DFT results

Formula & System & Theory & Remark & Energy of the segregated solute minus that of the solute on a substitutional site in bulk Mo [eV] \\
\hline
W at the Σ7 (321)[-111] symmetric tilt grain boundary in bcc Mo & substituting for Mo 2.9 Å from the boundary plane, one solute atom per 0.93 nm² & r2SCAN & this method missed its lab check & 0.05 \\